Calculated properties

According to PBEsol on HSE06 geometries, a vacancy on the Ga sublattice next to antisite As on the Ga sublattice in ZB GaAs (charge -2, spin 1/2, about Cs symmetry, nucleus: As with 3 Ga at 2.43 to 2.44 Å, 7.84 Å from the atom with the most spin) (remark: the isotropic part lacks core polarization; in a test radical the isotropic part was over 25% off the all-electron value) has an isotropic part of the ⁷⁵As hyperfine interaction of 94.5 MHz and a ⁷⁵As anisotropic hyperfine constant b (A∥ = a + 2b) of 5.96 MHz.